Simulation summary

Q: What does r2SCAN+D3(BJ)-ATM give for In substituting for Te in SnTeS4 (Pmn21) (1 in 4) (remark: doubtful: the moment doesn't fit the electron count, so bands are partly filled on this k-mesh)?
A: The net spin magnetic moment per cell is 0.504 μ_B and the largest atomic spin magnetic moment is 0.059 μ_B.